Calculated properties

| compound | symmetry | functional | result |
|---|---|---|---|
| Cs2RbAg2Br7 | I4/mmm | r²SCAN+rVV10 | interband ε2 (0.5 eV) 6.7; interband ε2 (0.75 eV) 6.1; interband ε2 (1 eV) 6.7; interband ε2 (1.25 eV) 5.8; interband ε2 (1.5 eV) 2.7; interband ε2 (2 eV) 0.98 |
| VMo7 | P4/mmm | r2SCAN | interband ε2 (0.5 eV) 29; interband ε2 (0.75 eV) 22; interband ε2 (1 eV) 26; interband ε2 (1.25 eV) 31; interband ε2 (1.5 eV) 34; interband ε2 (2 eV) 28 |
| Hf3Sn | I4/mmm | r2SCAN | interband ε2 (0.5 eV) 44; interband ε2 (0.75 eV) 57; interband ε2 (1 eV) 42; interband ε2 (1.25 eV) 30; interband ε2 (1.5 eV) 24; interband ε2 (2 eV) 17 |
| YPd8P2 | C2/m | r2SCAN | interband ε2 (3 eV) 10; interband ε2 (5 eV) 5.5 |
| Ca2LaRh | Pnma | r2SCAN | interband ε2 (3 eV) 8.2; interband ε2 (5 eV) 4.6 |
| Sr2Ir2Ge | C2/c | r2SCAN | interband ε2 (3 eV) 13; interband ε2 (5 eV) 6.1 |
| Ti5P2 | C2/c | r2SCAN | interband ε2 (0.5 eV) 67; interband ε2 (0.75 eV) 49; interband ε2 (1 eV) 41; interband ε2 (1.25 eV) 32; interband ε2 (1.5 eV) 30; interband ε2 (2 eV) 23 |
| Rh4Sn3Ge | Pm | r2SCAN | interband ε2 (0.5 eV) 22; interband ε2 (0.75 eV) 12; interband ε2 (1 eV) 16; interband ε2 (1.25 eV) 28; interband ε2 (1.5 eV) 22; interband ε2 (2 eV) 17 |
| HfTi2AuN | P4/mmm | r2SCAN | interband ε2 (3 eV) 12; interband ε2 (5 eV) 8.5 |
| Sr2MgPd4P3 | P-4m2 | r2SCAN | interband ε2 (3 eV) 7.0; interband ε2 (5 eV) 5.3 |
| BaSr2LaSe4 | P2/m | r²SCAN+rVV10 | interband ε2 (3 eV) 0.21; interband ε2 (5 eV) 5.5 |
| Pd2CuAl | P4/mmm | r2SCAN | interband ε2 (0.5 eV) 37; interband ε2 (0.75 eV) 73; interband ε2 (1 eV) 24; interband ε2 (1.25 eV) 19; interband ε2 (1.5 eV) 16; interband ε2 (2 eV) 14 |
| Y6Ag5Zn | Cmmm | r2SCAN | interband ε2 (3 eV) 6.3; interband ε2 (5 eV) 4.5 |
| Hf3SbS8 | R-3m | r²SCAN+rVV10 | interband ε2 (3 eV) 6.3; interband ε2 (5 eV) 6.2 |
| YAg2SnCl8 | P2/m | r²SCAN+rVV10 | interband ε2 (0.5 eV) 0.01; interband ε2 (0.75 eV) 0.68; interband ε2 (1 eV) 0.42; interband ε2 (1.25 eV) 1.5; interband ε2 (1.5 eV) 2.2; interband ε2 (2 eV) 0.37 |
| Ca2N2Br | C2/c | r2SCAN | interband ε2 (3 eV) 1.2; interband ε2 (5 eV) 2.7 |
| MgPd6Cu2 | P-3m1 | r2SCAN | interband ε2 (0.5 eV) 105; interband ε2 (0.75 eV) 69; interband ε2 (1 eV) 43; interband ε2 (1.25 eV) 31; interband ε2 (1.5 eV) 26; interband ε2 (2 eV) 16 |
| CePd2Zn3 | P6/mmm | r2SCAN | interband ε2 (0.5 eV) 74; interband ε2 (0.75 eV) 36; interband ε2 (1 eV) 27; interband ε2 (1.25 eV) 20; interband ε2 (1.5 eV) 16; interband ε2 (2 eV) 11 |
| Zr4CoAl | I422 | r2SCAN | interband ε2 (3 eV) 11; interband ε2 (5 eV) 9.2 |
| MgZrIr2 | P4/mmm | r2SCAN | interband ε2 (0.5 eV) 58; interband ε2 (0.75 eV) 38; interband ε2 (1 eV) 31; interband ε2 (1.25 eV) 28; interband ε2 (1.5 eV) 31; interband ε2 (2 eV) 23 |
| Ca5B3N6 | Im-3m | r2SCAN | interband ε2 (3 eV) 0.91; interband ε2 (5 eV) 4.7 |
| Ca6In5 | Immm | r2SCAN | interband ε2 (3 eV) 8.2; interband ε2 (5 eV) 3.8 |
| TiTaC | C2/m | r2SCAN | interband ε2 (0.5 eV) 20; interband ε2 (0.75 eV) 16; interband ε2 (1 eV) 16; interband ε2 (1.25 eV) 18; interband ε2 (1.5 eV) 18; interband ε2 (2 eV) 17 |
| LaY2Pt2 | P4/mbm | r2SCAN | interband ε2 (3 eV) 11; interband ε2 (5 eV) 8.0 |